DFT results

Formula & Space group & Method & Remark & Speed of sound (longitudinal, polycrystalline) [km/s] & Aggregate shear-wave velocity V$_{S}$ [km/s] & Debye temperature from elastic constants [K] \\
\hline
ordered Cd$_{0.5}$Hg$_{0.5}$Sn$_{0.5}$Ge$_{0.5}$As$_{2}$ & I$\bar{4}$, #82 & DFT (PBEsol) & - & 3.733 & 1.896 & 212.0 \\
Al3 In1 La3 Mg2 Y3 & Imm2, #44 & DFT (PBEsol) & - & 4.472 & 2.610 & 290.6 \\
Pt1 Rb2 & Fm$\bar{3}$m, #225 & MACE-MPA-0+D3(BJ) (machine-learned potential) & - & 1.860 & 0.974 & 93.50 \\
ordered CsPbBr$_{1.5}$Cl$_{1.5}$ & Cm, #8 & DFT (PBEsol) & - & 2.353 & 1.194 & 121.6 \\
Ir1 Nb1 Ta1 V1 & F$\bar{4}$3m, #216 & PET-OMAD-S (machine-learned potential) & - & 5.038 & 2.642 & 354.2 \\
BaSrAg4S4 & C2/m & DFT (PBEsol) & - & 4.002 & 1.979 & 235.7 \\
Nb1 O6 Sc1 Sr2 & Fm$\bar{3}$m, #225 & MACE-MPA-0 (machine-learned potential) & - & 7.256 & 4.174 & 576.0 \\
ordered ZnS$_{0.6}$Te$_{0.2}$Se$_{0.2}$ & P1, #1 & DFT (PBEsol) & - & 4.738 & 2.513 & 301.4 \\
ordered La$_{3}$Tl$_{2}$Al$_{0.5}$Ga$_{0.5}$ & C2/m, #12 & DFT (PBEsol) & doubtful: it relaxed to a cell whose proportions differ from the given one's by over 8% & 3.106 & 1.517 & 165.4 \\
L12 Pt$_{3}$Pd & - & PET-OMat-S (machine-learned potential) & - & 3.888 & 1.500 & 203.1 \\
CoCu4Sn & F-43m & PET-OMat-S (machine-learned potential) & not the ground state & 4.269 & 1.937 & 272.7 \\
Al1 As3 B2 Ga1 P1 & Pm, #6 & PET-OMat-S (machine-learned potential) & - & 6.263 & 3.727 & 468.5 \\
Cr1 La2 Mo1 O8 & C2, #5 & DFT (r2SCAN) & doubtful & 5.594 & 2.475 & 347.5 \\
Al6 Nb2 Ni3 Rh1 & I4mm, #107 & DFT (PBEsol) & - & 6.447 & 3.355 & 469.2 \\
Al1 As2 B1 Ga1 In1 Sb2 & Pm, #6 & PET-MAD-S 1.6 (machine-learned potential) & - & 4.591 & 2.635 & 300.8 \\
CuAg7P4 & P-43m & DFT (PBEsol) & - & 4.353 & 1.958 & 254.5 \\